With DFT-HSE06, we obtain for Na₃TaSe₄ (No. 121) a single-crystal elastic constant C44 of 5.91 GPa, a highest Γ-point phonon frequency of the simulation cell of 275.8 cm-1, a Poisson's ratio from the Hill-averaged bulk and shear moduli of 0.379, a longitudinal acoustic velocity (polycrystalline average) of 2.743 km/s, a shear sound speed (polycrystalline) of 1.210 km/s and a Debye temperature from elastic constants of 127.3 K.

With rev-vdW-DF2, we obtain for NbTi₂Mo (No. 225) a single-crystal elastic constant C44 of 2.06 GPa and a Poisson's ratio from the Hill-averaged bulk and shear moduli of 0.475.

With PET-OMat-S (machine-learned potential), we obtain for NbCoRuSi₂ (No. 119) a single-crystal elastic constant C44 of 75.44 GPa, a Poisson's ratio from the Hill-averaged bulk and shear moduli of 0.309, a longitudinal acoustic velocity (polycrystalline average) of 6.585 km/s, a shear sound speed (polycrystalline) of 3.462 km/s and a Debye temperature from elastic constants of 477.8 K.

With DFT-r2SCAN, we obtain for TiPtPd₂ (No. 123) a single-crystal elastic constant C44 of 126.8 GPa, a Poisson's ratio from the Hill-averaged bulk and shear moduli of 0.291, a longitudinal acoustic velocity (polycrystalline average) of 5.335 km/s, a shear sound speed (polycrystalline) of 2.896 km/s and a Debye temperature from elastic constants of 391.0 K.

With DFT-HSE06, we obtain for MgPtIn (No. 216) a single-crystal elastic constant C44 of 20.48 GPa, a Poisson's ratio from the Hill-averaged bulk and shear moduli of 0.386, a longitudinal acoustic velocity (polycrystalline average) of 3.687 km/s, a shear sound speed (polycrystalline) of 1.591 km/s and a Debye temperature from elastic constants of 193.5 K.

With PET-OMat-S (machine-learned potential), we obtain for Zr₂Pt₂GeSi (No. 160) a single-crystal elastic constant C44 of 56.79 GPa, a Poisson's ratio from the Hill-averaged bulk and shear moduli of 0.321, a longitudinal acoustic velocity (polycrystalline average) of 4.944 km/s, a shear sound speed (polycrystalline) of 2.540 km/s and a Debye temperature from elastic constants of 314.5 K.

With DFT (LDA), we obtain for ZrSn2Ga (I4/mmm) a single-crystal elastic constant C44 of 13.26 GPa.

With DFT-PBEsol, we obtain for Ba₂AgCuSb₂ (No. 187) a single-crystal elastic constant C44 of 28.68 GPa, a Poisson's ratio from the Hill-averaged bulk and shear moduli of 0.245, a longitudinal acoustic velocity (polycrystalline average) of 3.654 km/s, a shear sound speed (polycrystalline) of 2.125 km/s and a Debye temperature from elastic constants of 227.6 K.

With SevenNet-l3i5 (machine-learned potential), we obtain for RbGeSbBr₆ (No. 149) a single-crystal elastic constant C44 of 4.24 GPa, a Poisson's ratio from the Hill-averaged bulk and shear moduli of 0.308, a longitudinal acoustic velocity (polycrystalline average) of 2.134 km/s, a shear sound speed (polycrystalline) of 1.124 km/s and a Debye temperature from elastic constants of 109.3 K.

With PET-OMat-S (machine-learned potential), we obtain for TaNb₃C₂Sb₂ (No. 156) a single-crystal elastic constant C44 of 99.42 GPa, a Poisson's ratio from the Hill-averaged bulk and shear moduli of 0.294, a longitudinal acoustic velocity (polycrystalline average) of 5.459 km/s, a shear sound speed (polycrystalline) of 2.949 km/s and a Debye temperature from elastic constants of 388.4 K.

With HISS, we obtain for CaCd₂ZnS₄ (No. 160) (remark: doubtful: the cell is unstable against strain in DFT) a single-crystal elastic constant C44 of 1.82 GPa and a Poisson's ratio from the Hill-averaged bulk and shear moduli of 0.428.

With PET-MAD-S 1.6 (machine-learned potential), we obtain for MgYCuP₂ (No. 156) a single-crystal elastic constant C44 of 47.86 GPa, a Poisson's ratio from the Hill-averaged bulk and shear moduli of 0.231, a longitudinal acoustic velocity (polycrystalline average) of 5.813 km/s, a shear sound speed (polycrystalline) of 3.437 km/s and a Debye temperature from elastic constants of 424.3 K.

With PET-OMAD-S (machine-learned potential), we obtain for Ta₅NbRh₂ (No. 115) a single-crystal elastic constant C44 of 76.15 GPa, a Poisson's ratio from the Hill-averaged bulk and shear moduli of 0.296, a longitudinal acoustic velocity (polycrystalline average) of 4.724 km/s, a shear sound speed (polycrystalline) of 2.542 km/s and a Debye temperature from elastic constants of 330.5 K.

With MACE-MPA-0 (machine-learned potential), we obtain for BaBiAsO₆ (No. 149) a single-crystal elastic constant C44 of 27.32 GPa, a Poisson's ratio from the Hill-averaged bulk and shear moduli of 0.319, a longitudinal acoustic velocity (polycrystalline average) of 4.610 km/s, a shear sound speed (polycrystalline) of 2.378 km/s and a Debye temperature from elastic constants of 313.2 K.

Calculations on Ba₂Al₇Ge (No. 115) with PET-OMat-S (machine-learned potential) yield a single-crystal elastic constant C44 of 32.47 GPa, a Poisson's ratio from the Hill-averaged bulk and shear moduli of 0.281, a longitudinal acoustic velocity (polycrystalline average) of 4.789 km/s, a shear sound speed (polycrystalline) of 2.645 km/s and a Debye temperature from elastic constants of 304.9 K.

Calculations on Cu₂AgZn (No. 123) with PET-OMat-S (machine-learned potential) yield a single-crystal elastic constant C44 of 63.33 GPa, a Poisson's ratio from the Hill-averaged bulk and shear moduli of 0.389, a longitudinal acoustic velocity (polycrystalline average) of 4.050 km/s, a shear sound speed (polycrystalline) of 1.728 km/s and a Debye temperature from elastic constants of 241.9 K.

Calculations on K₄CdP₂ (No. 166) with PET-OMAD-S (machine-learned potential) yield a single-crystal elastic constant C44 of 4.89 GPa, a Poisson's ratio from the Hill-averaged bulk and shear moduli of 0.294, a longitudinal acoustic velocity (polycrystalline average) of 3.460 km/s, a shear sound speed (polycrystalline) of 1.868 km/s and a Debye temperature from elastic constants of 189.8 K.

Calculations on Au₅AgGa (No. 123) with PET-OMAD-S (machine-learned potential) yield a single-crystal elastic constant C44 of 38.65 GPa, a Poisson's ratio from the Hill-averaged bulk and shear moduli of 0.424, a longitudinal acoustic velocity (polycrystalline average) of 3.198 km/s, a shear sound speed (polycrystalline) of 1.162 km/s and a Debye temperature from elastic constants of 151.5 K.

Calculations on HfZr₂MoN₄ (No. 187) with PET-MAD-S 1.6 (machine-learned potential) yield a single-crystal elastic constant C44 of 139.3 GPa, a Poisson's ratio from the Hill-averaged bulk and shear moduli of 0.228, a longitudinal acoustic velocity (polycrystalline average) of 6.841 km/s, a shear sound speed (polycrystalline) of 4.060 km/s and a Debye temperature from elastic constants of 596.7 K.

With DFT-r2SCAN, we obtain for FeSi (Pm-3m) (at 6 GPa) a single-crystal elastic constant C44 of 128.5 GPa, a Poisson's ratio from the Hill-averaged bulk and shear moduli of 0.289, a longitudinal acoustic velocity (polycrystalline average) of 8.392 km/s, a shear sound speed (polycrystalline) of 4.572 km/s and a Debye temperature from elastic constants of 706.1 K. Measurements on FeSi (B20, P213) at ambient pressure find a Debye temperature of 680 K (from elastic constants).

Calculations on NiAuTe (F-43m) with vdW-DF3-opt1 yield a single-crystal elastic constant C44 of 8.99 GPa, a Poisson's ratio from the Hill-averaged bulk and shear moduli of 0.452, a longitudinal acoustic velocity (polycrystalline average) of 3.413 km/s, a shear sound speed (polycrystalline) of 1.014 km/s and a Debye temperature from elastic constants of 129.0 K.

Calculations on BaPdInAl₂ (No. 107) with SevenNet-l3i5 (machine-learned potential) yield a single-crystal elastic constant C44 of 20.20 GPa, a Poisson's ratio from the Hill-averaged bulk and shear moduli of 0.365, a longitudinal acoustic velocity (polycrystalline average) of 3.687 km/s, a shear sound speed (polycrystalline) of 1.699 km/s and a Debye temperature from elastic constants of 196.4 K.

Calculations on Ga₃AlP₃Sb (No. 160) with PET-OMat-S (machine-learned potential) yield a single-crystal elastic constant C44 of 35.51 GPa, a Poisson's ratio from the Hill-averaged bulk and shear moduli of 0.252, a theoretical Vickers hardness (H_v, empirical model) of 5.685 GPa, a longitudinal acoustic velocity (polycrystalline average) of 5.286 km/s, a shear sound speed (polycrystalline) of 3.043 km/s and a Debye temperature from elastic constants of 353.7 K.

Calculations on HfZrTiN₃ (No. 187) with PET-MAD-S 1.6 (machine-learned potential) yield a single-crystal elastic constant C44 of 148.1 GPa, a Poisson's ratio from the Hill-averaged bulk and shear moduli of 0.205, a longitudinal acoustic velocity (polycrystalline average) of 7.289 km/s, a shear sound speed (polycrystalline) of 4.442 km/s and a Debye temperature from elastic constants of 656.2 K.

With PET-MAD-S 1.6 (machine-learned potential), we obtain for BAl4As4Sb (I-4m2) a single-crystal elastic constant C44 of 55.42 GPa, a Poisson's ratio from the Hill-averaged bulk and shear moduli of 0.248, a theoretical Vickers hardness (H_v, empirical model) of 6.510 GPa, a longitudinal acoustic velocity (polycrystalline average) of 5.638 km/s, a shear sound speed (polycrystalline) of 3.264 km/s and a Debye temperature from elastic constants of 384.0 K.

Calculations on ZrTiFeAl₃ (No. 160) with PET-OMat-S (machine-learned potential) yield a single-crystal elastic constant C44 of 76.18 GPa, a Poisson's ratio from the Hill-averaged bulk and shear moduli of 0.255, a longitudinal acoustic velocity (polycrystalline average) of 6.679 km/s, a shear sound speed (polycrystalline) of 3.830 km/s and a Debye temperature from elastic constants of 502.5 K.

Calculations on SrCu2SiAs (I4mm) with PET-OMAD-S (machine-learned potential) yield a single-crystal elastic constant C44 of 54.31 GPa, a Poisson's ratio from the Hill-averaged bulk and shear moduli of 0.249, a longitudinal acoustic velocity (polycrystalline average) of 4.945 km/s, a shear sound speed (polycrystalline) of 2.859 km/s and a Debye temperature from elastic constants of 364.9 K.

Calculations on Ir₃Zn (No. 123) with SevenNet-l3i5 (machine-learned potential) yield a single-crystal elastic constant C44 of 78.64 GPa, a Poisson's ratio from the Hill-averaged bulk and shear moduli of 0.342, a longitudinal acoustic velocity (polycrystalline average) of 3.882 km/s, a shear sound speed (polycrystalline) of 1.903 km/s and a Debye temperature from elastic constants of 260.7 K.

With PET-OMat-S (machine-learned potential), we obtain for NaRhS₂ (No. 164) a single-crystal elastic constant C44 of 24.81 GPa, a Poisson's ratio from the Hill-averaged bulk and shear moduli of 0.283, a longitudinal acoustic velocity (polycrystalline average) of 5.119 km/s, a shear sound speed (polycrystalline) of 2.814 km/s and a Debye temperature from elastic constants of 355.0 K.

Calculations on LiTl (No. 221) with DFT-PBEsol yield a single-crystal elastic constant C44 of 27.42 GPa, a Poisson's ratio from the Hill-averaged bulk and shear moduli of 0.259, a longitudinal acoustic velocity (polycrystalline average) of 2.562 km/s, a shear sound speed (polycrystalline) of 1.461 km/s and a Debye temperature from elastic constants of 178.2 K.

With PET-MAD-S 1.6 (machine-learned potential), we obtain for LiCaBN₂ (No. 119) a single-crystal elastic constant C44 of 3.90 GPa, a Poisson's ratio from the Hill-averaged bulk and shear moduli of 0.412, a longitudinal acoustic velocity (polycrystalline average) of 6.703 km/s, a shear sound speed (polycrystalline) of 2.588 km/s and a Debye temperature from elastic constants of 345.3 K.

With revPBE0, we obtain for Rb3K2AgBi2 (R-3m) a single-crystal elastic constant C44 of 3.04 GPa, a highest Γ-point phonon frequency of the simulation cell of 150.1 cm-1, a Poisson's ratio from the Hill-averaged bulk and shear moduli of 0.293, a longitudinal acoustic velocity (polycrystalline average) of 2.212 km/s, a shear sound speed (polycrystalline) of 1.197 km/s and a Debye temperature from elastic constants of 112.8 K.